| compound | space group | system | functional | remark | highest zone-center phonon [cm⁻¹] |
|---|---|---|---|---|---|
| ZrTiS4 | P-3m1 | +3.6% shear strain between [0001] and [1-100] | optB88-vdW | without LO-TO splitting | 359 |
| CdHgS2 | R3m | +1% uniaxial strain along [11-20] | GGA-PBE | without LO-TO splitting | 273 |
| NZr | Fm-3m | on the lattice of TiN | SevenNet-0 (machine-learned potential) | without LO-TO splitting | 640 |
| In3GaP4 | P-4m2 | -1.6% biaxial strain in the (001) plane | GFN1-xTB (tight binding) | without LO-TO splitting | 369 |
| BrF<sub>4</sub>NSn<sub>2</sub> | Pmmm | - | PET-MAD-S 1.6 (machine-learned potential) | without LO-TO splitting | 809 |
| N<sub>4</sub>Sn<sub>2</sub>Ti | I-42d | - | PET-MAD-S 1.6 (machine-learned potential) | without LO-TO splitting | 778 |
| MoSSe | - | two-dimensional crystal | LDA | without LO-TO splitting | 447 |
| Al<sub>2</sub>AsSb | R3m | - | PET-OMAD-S (machine-learned potential) | without LO-TO splitting | 350 |
| AlIn<sub>5</sub>Sb<sub>6</sub> | P3m1 | on the lattice of Ga5AlSb6 | PET-OMAD-S (machine-learned potential) | without LO-TO splitting | 358 |
| B2 TiZn | - | -0.8% biaxial strain in the (001) plane | GGA-PBEsol | without LO-TO splitting | 235 |
| GaP<sub>5</sub>Sr<sub>6</sub> | P6<sub>3</sub>/mcm | - | PET-OMAD-S (machine-learned potential) | without LO-TO splitting | 373 |
| Ag<sub>2</sub>In<sub>2</sub>Si | Cm | - | PET-OMAD-S (machine-learned potential) | without LO-TO splitting | 198 |